First-principles data

We ran HSE06 (partly with r2SCAN force constants) + T-matrix and Boltzmann transport on B on Si's site in zinc-blende GeSi (space group F-43m) (ordered model, charge -1, no free-carrier scattering, 1e20 defects/cm³, 300 K, relaxation-time approximation) (remark: the same calculation in r2SCAN missed its lab check on dopants that give free carriers; the real, disordered material conducts heat much less well) and found that its 50% accumulation frequency of the lattice thermal conductivity is 1.9 THz and its phonon MFP Λ at κ_cum/κL = 50% is 1100 nm.
We ran optB88-vdW//r2SCAN+rVV10 on MoCl5 adsorbed on a full inhibitor layer of butylsilane (bound by SiH3(nBu) + H* → SiC4H11* + H2; 2.7 per nm²), less one molecule per cell, on amorphous Al₂O₃ surface with an OH density of 7.2 nm⁻² (in-plane cell area 1.11 nm²) (remark: not checked against measurements; one patch of a glass that a learned potential made; the slab has a lower form) and found that its adsorption energy for molecular (undissociated) adsorption, negative if favourable is -1.35 eV.
We ran r2SCAN+rVV10 on GaMe3 adsorbed on W(110), with half a layer of O in threefold hollows (2×1) (molecular adsorption, coverage 0.88 nm⁻²) (remark: at best metastable, as a reacted form is lower in r2SCAN+rVV10) and found that its surface deformation energy is 0.02 eV, its ΔE_def of the adsorbate is 0.10 eV, its interaction energy between the deformed adsorbate and the deformed surface is -0.95 eV and its nonlocal dispersion component of E_ads is -0.46 eV.
When the etch step *GeF2 + HCl(g) → *GeF2-Cl + H (on 1 O) (HCl splitting its H-Cl bond) on fluorinated rutile GeO2(110), with 5.6 terminal F and 5.6 bridging F per nm² (at a site with one Ge that starts bonded to O at 1.84, O at 1.84, O at 1.86, O at 1.86, F at 1.92 and F at 1.92 Å, 1.07 nm² cell) is calculated with rev-vdW-DF2//r2SCAN+rVV10 (remark: not checked against measurements; sensitive to the slab's thickness), the adsorption energy of the pre-reaction complex (negative if exothermic) is -0.23 eV.
When Y2Mo3Si4 (space group P21/c) (r2SCAN structure, axes c < a < b) is calculated with HSE06 + Boltzmann transport with a constant mean free path (remark: the same calculation in r2SCAN missed its lab check), the 1/(e·abs(mean RH)) at 295 K is 0.260 ×10²² cm⁻³ and the carrier Hall mobility normalised to a mean free path of 1 nm at 295 K is 3.54 cm²/Vs.
We ran HSE06 on r2SCAN+rVV10 geometries on wurtzite GaN with Gd on 16.7% of the cation sites ((0001) film at +1% biaxial strain, one quasi-random Ga40Gd8N48 cell, uniform polarization reversal through the layered hexagonal structure) (remark: 4f levels left out) and found that its calculated energy gap (at the transition state) is 2.7 eV.
When a two-atom system of uncharged Si and Sr in free space (most stable electronic state found, E = 0 for the dissociated atoms) is calculated with scalar-relativistic LDA (remark: not checked against measurements), the pair potential V(r) at r = 1.1 Å is 75.19 eV, the pair potential V(r) at r = 1.2 Å is 49.85 eV, the pair potential V(r) at r = 1.3 Å is 32.89 eV, the pair potential V(r) at r = 1.4 Å is 21.68 eV, the pair potential V(r) at r = 1.5 Å is 14.28 eV and the pair potential V(r) at r = 1.6 Å is 9.384 eV.
When surface-mediated loss of the CH₃N(CH₃)CH₂C(CH₃)O ligand, Cu(CH₃N(CH₃)CH₂C(CH₃)O)* → Cu* + CH₃N(CH₃)CH₂C(CH₃)O*, on Al-terminated θ-CuAl₂(001) is calculated with harmonic transition-state theory on r2SCAN+rVV10//rev-vdW-DF2 (remark: the same calculation in rev-vdW-DF2 missed its lab check on barriers; the surface itself rearranges; the saddle has no imaginary mode on a rigid slab), the lg(k_rev/s⁻¹) at 300 °C, site-normalised, unit coverages is 5.0.